Computed values

GdSb [Fm-3m]; r2SCAN+rVV10; σ_abs/V for a small spherical nanoparticle in water at λ = 400–700 nm: 13 μm²/μm³; σ_abs/V for a small spherical nanoparticle in water at λ = 700–1350 nm: 4.9 μm²/μm³
intermetallic Ti₅CoNi₄ [P4/mmm, No. 123]; r²SCAN; Co atomic magnetic moment μ(Co): -1.36 μB
ScCuZn11 [C2/m]; r²SCAN; first-neighbor distance r(Cu–Zn): 2.50 Å; nearest-neighbour spacing d(Zn–Zn): 2.50 Å; first-neighbor distance r(Sc–Zn): 3.03 Å
U₂O₃Cl₄ [C2/m, No. 12]; r2SCAN+rVV10 shifted to the HSE06 gap; refractive index in the long-wavelength limit: 1.95; clamped-ion dielectric permittivity ε(∞): 3.80; RI at 589 nm: 2.00; birefringence Δn at long wavelengths: 0.128; refractive-index anisotropy at 589 nm: 0.149; νd: 25